First-principles data

With DFT-r2SCAN, we obtain for trigonal Ca2SrO3 (space group P-3m1, No. 164) a crystallographic density D_x of 4.02 g/cm^3, a decomposition energy (negative if stable) of 25 meV/atom and a cohesive energy E_c of 5.52 eV/atom.

With r2SCAN+rVV10, we obtain for ZnTe (space group F-43m) a crystallographic density D_x of 5.70 g/cm^3, a decomposition energy (negative if stable) of -363 meV/atom and a cohesive energy E_c of 2.63 eV/atom. As measured, ZnTe (F-43m) has a density of 5.54 g/cm³ (286 K) and a cohesive energy of 2.4 eV per atom.

Calculations on Ti6ZnIn (space group Pm-3) with DFT-r2SCAN yield a crystallographic density D_x of 5.69 g/cm^3, a decomposition energy (negative if stable) of 28 meV/atom, a cohesive energy E_c of 4.14 eV/atom and a DOS at the Fermi level of 0.55 per eV per atom.

With DFT-r2SCAN, we obtain for orthorhombic Al3CoV12 (space group Pmmm, No. 47) a crystallographic density D_x of 5.87 g/cm^3, a decomposition energy (negative if stable) of 79 meV/atom, a cohesive energy E_c of 4.64 eV/atom and a DOS at the Fermi level of 1.15 per eV per atom.

With DFT-r2SCAN, we obtain for trigonal ZnRaO2 (space group P3_121, No. 152) a crystallographic density D_x of 7.57 g/cm^3, a decomposition energy (negative if stable) of -17 meV/atom and a cohesive energy E_c of 4.31 eV/atom.

With DFT-r2SCAN, we obtain for B2 CoTi (space group Pm-3m, No. 221) (non-spin-polarized) a crystallographic density D_x of 6.90 g/cm^3, a cohesive energy E_c of 4.95 eV/atom and a DOS at the Fermi level of 1.413 per eV per atom.

Calculations on orthorhombic AlFeSc (space group Amm2, No. 38) with DFT-r2SCAN yield a crystallographic density D_x of 4.36 g/cm^3, a decomposition energy (negative if stable) of 1 meV/atom, a cohesive energy E_c of 4.46 eV/atom and a DOS at the Fermi level of 0.40 per eV per atom.

Calculations on SrLaN4 (space group P4/mmm) with DFT-r2SCAN yield a crystallographic density D_x of 5.29 g/cm^3, a decomposition energy (negative if stable) of 57 meV/atom, a cohesive energy E_c of 4.94 eV/atom and a DOS at the Fermi level of 0.42 per eV per atom.

Calculations on hexagonal aluminum orthoarsenate (AlAsO4) (space group P6_222, No. 180) with DFT-r2SCAN yield a crystallographic density D_x of 2.88 g/cm^3, a decomposition energy (negative if stable) of 37 meV/atom and a cohesive energy E_c of 5.11 eV/atom. Experiment gives AlAsO4 (alarsite, P3121) a density of 3.32 g/cm³.

Calculations on orthorhombic Rh3YSi2 (space group Imma, No. 74) with DFT-r2SCAN yield a crystallographic density D_x of 7.99 g/cm^3, a decomposition energy (negative if stable) of -37 meV/atom, a cohesive energy E_c of 6.09 eV/atom and a DOS at the Fermi level of 0.16 per eV per atom.

With DFT-r2SCAN, we obtain for Ruddlesden-Popper ZrBa2O4 a crystallographic density D_x of 6.02 g/cm^3, a decomposition energy (negative if stable) of -9 meV/atom and a cohesive energy E_c of 6.40 eV/atom.

Calculations on monoclinic AlIn3N4 (space group Cm, No. 8) with DFT-r2SCAN yield a crystallographic density D_x of 6.26 g/cm^3, a decomposition energy (negative if stable) of 69 meV/atom and a cohesive energy E_c of 4.16 eV/atom.